Calculated properties

HgGeTe (Imm2) by HSE -> calculated band gap 0.00 eV
YInS3 (P21/m) by HSE -> calculated band gap 3.00 eV
Ag3SbO4 (P4_122) by evGW0 -> calculated band gap 1.26 eV
SrGa2As2 (P2/m) by r2SCAN+rVV10 -> calculated band gap 0.61 eV
Y3GeO7 (C222_1) by r²SCAN -> calculated band gap 0.41 eV
CdInSbTe (Pca2_1) by HSE -> calculated band gap 0.99 eV
K3DyNb2O8 (P-3m1) by HSE (remark: 4f levels left out) -> calculated band gap 5.94 eV
beta-zirconium oxide phosphate by HSE -> calculated band gap 6.06 eV
Sn5W8O22 (P6_3/m) by r²SCAN -> calculated band gap 1.72 eV
Mg2ScCr3Se8 (R-3m) by HSE -> calculated band gap 1.86 eV
ScInTe3 (Cmc2_1) by HSE -> calculated band gap 1.30 eV
CsGaS2-mC16 (C2/c) by DD-r2SCANH with spin-orbit coupling -> calculated band gap 5.48 eV
Y3AlO6 (Pnnm) by HSE -> calculated band gap 3.64 eV
KPd2Pb (Pmmn) by r²SCAN -> calculated band gap 0.00 eV
AgCuInGaTe4 (I-4) by HSE06 with spin-orbit coupling -> calculated band gap 0.87 eV
ZrOSe (P2_13) by an optimally tuned hybrid with spin-orbit coupling -> calculated band gap 3.08 eV